Simulation summary

Calculations on a neutral iridium interstitial (Ir_i) in intermetallic Ba2Rh3IrSn4 (P-4m2) (30-atom cell, from the pure elements) with MACE-MPA-0 (machine-learned potential) yield a formation energy of 1.71 eV.